Computed values

Compound, Method, Remark, Ga_Rh–V_Rh pair migration barrier along [001] [eV], Ga_Rh–V_Rh pair migration barrier along [12̄0] [eV], Activation energy for migration of the Ga interstitial or interstitialcy along [001] [eV], Activation energy for migration of the Ga interstitial or interstitialcy along [12̄0] [eV]
gallium diffusion along the Σ5 (210)[001] symmetric tilt grain boundary in fcc rhodium, r²SCAN, this method missed its lab check, 1.17, 1.45, 1.17, 1.72